1. trigonal LiMg2 in P-3m1: PET-OMat-S (machine-learned potential) GH 15.52 GPa, Young's modulus E in the Hill approximation 38.76 GPa, C11 49.94 GPa, C12 21.74 GPa, C13 9.13 GPa, C33 51.98 GPa
2. rhombohedral ordered Ga1.5Al0.5Se3 in R3: PBEsol GH 24.29 GPa, Young's modulus E in the Hill approximation 65.80 GPa, C11 122.4 GPa, C12 65.91 GPa, C13 44.55 GPa, C33 125.2 GPa